- short-circuited CoSi2(001)/Hf0.5Zr0.5O2(001)/CoSi2(001) capacitor with a ferroelectric Pca2_1 film and Si-terminated electrodes, 16 cation planes thick, ordered alloy, fluorite-type CoSi2 strained to fit the film, abrupt single-domain model, polarization counted from cubic fluorite, at the interface that the polarization points toward: r2SCAN+rVV10 (remark: not checked against measurements; the electrode is strained by up to 5.1%) interfacial separation (outermost film cations to first electrode plane) 2.31 Å, buckling of the first electrode layer 0.07 Å, area-normalized Bader charge of the adjacent half-electrode 1.58 e/nm², avg. Bader charge, outermost film O -1.49 e, maximum vertical offset Δz of the film's O from its outermost cations (positive toward the electrode) 0.62 Å
- a shorted capacitor of polar (Pca21) ZrO2 (111) between Ru(0001) electrodes, 4 cation planes thick, hcp Ru strained to fit the film, abrupt single-domain model, polarization counted from cubic fluorite, at the interface that the polarization points away from: r2SCAN+rVV10 (remark: not checked against measurements) interfacial separation (outermost film cations to first electrode plane) 2.90 Å, buckling of the first electrode layer 0.16 Å, area-normalized Bader charge of the adjacent half-electrode 1.43 e/nm², avg. Bader charge, outermost film O -1.25 e, maximum vertical offset Δz of the film's O from its outermost cations (positive toward the electrode) 0.99 Å